{"compound": "clean Si(100)-p(2×2) with buckled dimers", "system": "surface Si atom (bonded to 3 Si, and to N of the adsorbate; 0.3 Å below the adsorbate-free surface's top heavy atom; one of 2 alike) beside intact adsorbed Al(NMe2)3, at a coverage of 0.85/nm²", "method": "r2SCAN ΔSCF on r2SCAN+rVV10 geometries", "remark": "its lab check passed, but had no case like this", "Si 2p3/2 XPS peak position on a binding-energy scale zeroed at the adsorbate-free surface's vacuum level and calibrated with one measured line [eV]": 104.83, "Si 2p3/2 binding energy shift relative to the substrate peak [eV]": 0.59, "initial-state contribution to the substrate-referenced silicon 2p3/2 binding-energy shift [eV]": 0.47, "final-state (screening) contribution to the Si 2p3/2 binding energy shift from the substrate line [eV]": 0.12}